{"compound": "cubic ScMgCd2 intermetallic", "space_group": "Fm-3m", "method": "r²SCAN", "Sc 3d orbital occupancy per atom": 2.4, "centre of gravity of the occupied Sc 3d states with respect to the Fermi energy [eV]": -1.59, "Cd 4d orbital occupancy per atom": 9.9, "centre of gravity of the occupied Cd 4d states with respect to the Fermi energy [eV]": -9.32}
{"compound": "cubic potassium strontium iridium hydride (KSrIrH6)", "space_group": "F-43m", "method": "r²SCAN", "K 3p orbital occupancy per atom": 6.0, "centroid of the occupied K 3p PDOS (E_VBM = 0) [eV]": -11.73, "Ir 5d orbital occupancy per atom": 8.2, "centroid of the occupied Ir 5d PDOS (E_VBM = 0) [eV]": -0.96, "H 1s orbital occupancy per atom": 1.3, "centroid of the occupied H 1s PDOS (E_VBM = 0) [eV]": -2.08}
{"compound": "hexagonal Y3RhGa5 intermetallic", "space_group": "P-62m", "method": "r²SCAN", "Y 4d orbital occupancy per atom": 2.0, "centre of gravity of the occupied Y 4d states with respect to the Fermi energy [eV]": -2.18, "Rh 4d orbital occupancy per atom": 8.3, "centre of gravity of the occupied Rh 4d states with respect to the Fermi energy [eV]": -2.37, "Ga 4s orbital occupancy per atom": 1.0, "centre of gravity of the occupied Ga 4s states with respect to the Fermi energy [eV]": -6.58}
{"compound": "tetragonal Ca2Pd3Ga4Sn intermetallic", "space_group": "P-4m2", "method": "r²SCAN", "Pd 4d orbital occupancy per atom": 9.3, "centre of gravity of the occupied Pd 4d states with respect to the Fermi energy [eV]": -3.43, "Ga 4s orbital occupancy per atom": 1.3, "centre of gravity of the occupied Ga 4s states with respect to the Fermi energy [eV]": -6.47, "Ga 4p orbital occupancy per atom": 2.4, "centre of gravity of the occupied Ga 4p states with respect to the Fermi energy [eV]": -2.94}